Computed values

Task: estimate the HSE06+D3 result for As15 Br15 S16 Te2 in P1.
Answer: V/N 24.4 Å³/atom

Q: What does r2SCAN give for AgBi2O6 in C2/m?
A: The V/N is 14.0 Å³/atom.

Task: estimate the r2SCAN result for O6 S1 Te1 in C2/m.
Answer: V/N 13.4 Å³/atom

Task: estimate the HSE06 result for Cs2 Li2 S1 Se1 in Pmma.
Answer: V/N 27.8 Å³/atom

Task: estimate the r2SCAN result for Co2Ni5Si in P4/mmm.
Answer: V/N 10.6 Å³/atom

Task: estimate the r2SCAN result for Ca3LaH9 in P-3m1.
Answer: V/N 12.6 Å³/atom

Q: What does r2SCAN+rVV10 give for K2(SH)(SeH) in Pm?
A: The V/N is 23.7 Å³/atom.

Q: What does r2SCAN give for TlCoRhO4 in P21/m?
A: The V/N is 13.6 Å³/atom.

Task: estimate the r2SCAN result for Fe2 La1 P2 in I4/mmm.
Answer: V/N 16.9 Å³/atom

Q: What does r2SCAN give for Ti6O7 in Fm-3m?
A: The V/N is 10.4 Å³/atom.

Q: What does r2SCAN give for Co5Si3 in P63/mcm?
A: The V/N is 10.9 Å³/atom.

Task: estimate the r2SCAN result for Br2 Cl2 Cs2 Mg1 in I4/mmm.
Answer: V/N 35.1 Å³/atom